C1 Re2 in P6_3/mmc by DFT-r2SCAN -> calculated band gap 0.0 eV
Zn2OS in I-42d by DD-r2SCANH with spin-orbit coupling -> calculated band gap 3.1 eV [experimental value: ZnO0.5S0.5 (alloy): band gap 2.6 eV (films by pulsed laser deposition and ALD)]
In1 O9 P3 in Cc by DFT-HSE06 -> calculated band gap 6.6 eV [experimental value: In1 O9 P3 (phase not stated): band gap 5.6 eV]
Cu1 Ge4 O12 Tb2 in P-1 by DFT-HSE06 (remark: 4f levels left out) -> calculated band gap 4.4 eV
Ca4AsCl5 in C2/m by DFT-HSE06 -> calculated band gap 2.6 eV
CaSc2O4 in Pnma by DFT-HSE06 -> calculated band gap 5.2 eV
Ge1 S6 Si2 in C2/c by DFT-HSE06 -> calculated band gap 2.8 eV
H1 N2 Ti3 in P-3m1 by DFT-r2SCAN -> calculated band gap 0.0 eV
Cd1 Cu2 S3 Se1 Si1 in Cm by DFT-r2SCAN -> calculated band gap 1.2 eV
Bi14 Cr1 O24 in P1 by DFT-HSE06 -> calculated band gap 3.0 eV
Ga4 In2 O9 in C2/m by evGW0 -> calculated band gap 4.5 eV
α-cristobalite SiO2 in P41212 by DFT-HSE06 -> calculated band gap 7.6 eV [experimental value: SiO2 (amorphous, fused silica): band gap 8.9 eV]
Cs2 O6 S2 in P6_3mc by DFT-HSE06 -> calculated band gap 7.0 eV
Bi2 K1 Li1 S4 in Cmcm by DFT-HSE06 -> calculated band gap 1.5 eV
La2Zr2O7 pyrochlore by DD-RSH-CAM with spin-orbit coupling -> calculated band gap 6.7 eV
Mo5 W11 in Pm by DFT-r2SCAN -> calculated band gap 0.0 eV